With ωB97M-V/C-PCM//B3LYP-D4, we obtain for the solution-phase reaction HF + Al(OH)₂(NH₂)(H₂O) → NH₃ + AlF(OH)₂(H₂O) (solvent: water) (non-ionized species at 1 mol·L⁻¹ in pure water, solvent not modeled explicitly) (remark: checked against only a few measurements) a free-energy change ΔG from reactants to products at 25 °C of -29.3 kJ mol⁻¹.
With HSE06, we obtain for Pt_Si-Fᵢ in diamond cubic Si (Fd-3m, no. 227) (spin-polarized, total moment 1 μB at charge state 0 and 0 μB at charge state -1, not the lowest-energy structure but a metastable one at charge state -1) (remark: such barriers missed their lab check, and real ones can be far lower) a nonradiative electron capture barrier in the Marcus approximation, charge state 0 before capture of 0.00 eV and a Marcus barrier for hole capture in charge state -1 of 1.27 eV.
With r2SCAN+rVV10, we obtain for a single H atom adsorbed on clean WC(0001) with W as the outermost layer a shortest distance to an W atom at the transition state of the lowest-barrier hop of 1.89 angstrom, a Δz from the clean surface's topmost atom, at the saddle point of the hop with the lowest activation energy of 1.20 angstrom, a Bader partial charge at the lowest-barrier hop's transition state of -0.49 e and an absolute Hirshfeld spin moment of the adatom at the saddle point of the easiest hop of 0.00 μB.
With HSE06 on r2SCAN+rVV10 geometries, we obtain for zincblende Al₀.₆₇Sc₀.₃₃N with 8.33% of the cations replaced by Si and 8.33% of the anions by C (fully relaxed Al₂₈Sc₁₆Si₄C₄N₄₄ supercell, one special quasi-random structure) (remark: this method missed its lab check) a calculated E_gap (counting any defect levels) of 2.7 eV.
With PBEsol, we obtain for the band of the torsion of CH3 bonded to N (the 3rd highest in wavenumber of 3 such; one mode per cell) at the reacting site after the step SiMe2(NMe2)2 → SiMe2(NMe2)* + NMe2* on clean (-111) facet of m-HfO₂ (simulation cell of 1.3 nm²) (remark: not checked against measurements; the product may have lower forms; less sure, as it couples to atoms that were held; rough, from few k-points) an IR intensity per cell summed over both in-plane directions of 9.4 km/mol.
With RPBE-D3//r2SCAN+rVV10, we obtain for atomic N adsorbed on α-cristobalite SiO2(101) with 4.9 Cl per nm² (coverage 0.61 per nm², reacted: NCl (with Cl from the surface, on Si)) (remark: not checked against measurements; other products may be lower) an energy of reactive adsorption from the gas phase, negative for exothermic adsorption of -1.66 eV.
Calculations on cubic PtAl₂ (Fm-3m, no. 225) (fluorite structure, P = 4 GPa, (001)[110] shear, remaining stress components relaxed, shear stress and strain measured from the hydrostatically compressed reference) with r²SCAN (remark: past the first instability in r2SCAN) yield an Al–Al distance for the most elongated Al–Al neighbor pair under 31.5% shear strain of 3.527 angstrom and an Al–Al distance for the most elongated Al–Al neighbor pair under 35% shear strain of 3.613 angstrom.
Calculations on C_Si-C_Si in β-Si₃N₄ (P6₃/m, no. 176) (spin-polarized, total moment 0 μB at charge state -2 and 1 μB at charge state -3, not the lowest-energy structure but a metastable one at charge state -2) with HSE06 (remark: it has rearranged away from the named sites; one charge is never the lowest (negative U); such values missed their lab check) yield an E_rel (q = -2, from the q = -3 geometry) of 1.45 eV and an E_rel (q = -3, from the q = -2 geometry) of 2.24 eV.
With HSE06 on r2SCAN+rVV10 geometries, we obtain for Y-doped layered hexagonal Al₀.₆₇Sc₀.₃₃N (16.7% of cation sites, layers held flat) (in-plane lattice fixed to that of wurtzite (0001) at -1% biaxial strain, one Al₂₄Sc₁₆Y₈N₄₈ special quasirandom structure) (remark: not checked against measurements) a ΔE_v (E_v minus that of the wurtzite film, anion-referenced) of 1.13 eV and a lowest unoccupied level with respect to that of the wurtzite film, using the anions for alignment of -0.87 eV.
Calculations on substitutional lithium on an ruthenium site in a-Ru₇₀Ta₃₀ (mean value over the sites sampled) with r²SCAN (remark: this method missed its lab check; a learned potential made the glass; only 2 sites gave a value; sites were chosen for an easy hop of the host's atom) yield an activation energy of the vacancy hop relative to that of Ru itself (difference in barriers minus vacancy binding) of -0.49 eV.
With HSE06, we obtain for Cu on Si's site near the interface of pseudomorphic Si0.75Ge0.25 on Si(001) (2.0 Å into the Si from interface 1, at a site bonded to 4 Si) (remark: one site in one model) an effective correlation energy U for defect charge q = 0 of 0.33 eV, an effective correlation energy U for defect charge q = -1 of 0.46 eV and an effective correlation energy U for defect charge q = -2 of 0.39 eV.
Calculations on an O vacancy near the interface of a HfO₂ and SiO₂ bilayer on Si(110), HfO₂ outermost (1.2 Å into the amorphous SiO2 from interface 1, the upper (110) face of Si against SiO2, at a site bonded to 2 Si, Fermi level at the VBM of Si, against O2 molecules) with HISS (remark: one site in one model; not converged with the cell's size; not checked against measurements) yield a ΔE_f, charge state +1 of 6.29 eV.
Calculations on SiH₂CH₃ adsorbate on Ni/Si-terminated NiSi(111) with a preadsorbed iPr-dad density of 0.6 nm⁻² (1.54 nm² cell, iPr-dad: 1,4-diisopropyl-1,4-diazabutadiene) with rev-vdW-DF2 (remark: this method missed its lab check on clean surfaces; the clean surface's cell may differ in width) yield a coverage-induced change in adsorption energy from the clean surface (positive if weaker) of -0.02 eV.
Calculations on Mn on Ga's site next to a vacancy of N in wurtzite GaN (P63mc) (in its lowest form at each charge) with DD-r2SCAN (remark: not checked against measurements) yield a (+/0) charge transition level above the VBM of 1.01 eV, a ∂(ε(+1/0) − E_VBM)/∂P of 3 meV/GPa and a linear pressure coefficient of E_CBM − ε(+1/0) of 34 meV/GPa.
Calculations on a C atom (bonded to N and 3 C; one of 2 alike) of intact adsorbed W(NtBu)2(NMe2)2 on clean Mo(110) (surface concentration Γ = 0.65 nm⁻²) with RPBE ΔSCF on r2SCAN+rVV10 geometries (remark: its lab check passed, but had no case like this; partly dissociated, with a bond stretched by over 18%; at best metastable, as a reacted form is lower) yield a C 1s binding energy (referenced to the Fermi level, calibrated to one measured line) of 285.93 eV.
With PBEsol + defect scattering theory, we obtain for Cᵢ-V_Al in tetragonal Al₃Hf (I4/mmm, no. 139) (vacancy on the 4d Al site, in a hole beside the vacant site, D022 structure) (remark: not checked against measurements) an orientationally averaged specific residual resistivity (dilute limit) of 25.9 μΩ cm per at.%.